Simulation summary

In4SeS3 (space group Pm)
functional: PBE0
remark: doubtful: it includes the strain energy of another functional's geometry
mixing energy relative to InS and InSe in the Pnnm structure: 3.847 meV atom⁻¹

In$_{4}$Se$_{3}$S (space group Pm)
functional: optB86b-vdW
remark: doubtful: it includes the strain energy of another functional's geometry
mixing energy relative to InS and InSe in the Pnnm structure: 4.492 meV atom⁻¹